DFT results

Compound	Symmetry	Case	Functional	Result
Ca2Cu6P5	I4/mmm, #139	neutral P vacancy (V_P) (site 1 of 3), 26-atom cell	DFT-r2SCAN	density of states within about 0.4 eV of the Fermi energy 0.216 states/eV per atom
Ta2MoS5Se	Cm	sheet, 1 layer	HSE06+D3(BJ)	computed band gap 0.00 eV
δ-AuSn	-	Re substituting for Sn, 1 in 16	DFT-r2SCAN	lattice parameter a 4.322 Å; c lattice constant 5.622 Å; average distance from the impurity site to the 6 nearest atoms 2.775 Å; ΔV_atom/V_atom -1.166 %
Hf2SiAsTe2	P-4m2, #115	-	r2SCAN+D3(BJ)	density of states within about 0.2 eV of the Fermi energy 0.215 states/eV per atom
YCo2Ge2	I4/mmm, #139	-	PBEsol+DMFT	max. long-lived d moment (PM state) 0.202 μB; largest instantaneous d-shell moment m_inst 1.412 μB; QP mass enhancement 1.333
Fr2Na3I5	C2/m, #12	-	DFT-PBEsol	volume 43.0 A^3/atom
Ca2HgI4	R-3m	sheet, 1 layer	HISS+SOC	computed band gap 4.19 eV
Co5Pt4	I4/mmm, #139	-	MEAM (force field)	G_VRH 84.90 GPa; modulus of elasticity (Hill average) 226.9 GPa; C11 338.4 GPa; C12 139.1 GPa; C13 200.1 GPa; C33 327.3 GPa
La5AgTe8	I-4, #82	-	DFT-PBEsol	computed largest gap near EF 0.901 eV; computed energy gap between occupied and unoccupied states 0.901 eV
MgBePb2P4	I-4	-	DFT-PBEsol	volume 23.2 A^3/atom
YRuZn2	I4/mmm, #139	-	DFT (LDA)	density of states within about 0.2 eV of the Fermi energy 0.368 states/eV per atom; ⟨vF⟩ 6.105 10⁵ m/s
ZrAgAl	I4mm, #107	(100) surface, 10.6 Å film	DFT-PBEsol	work function 3.89 eV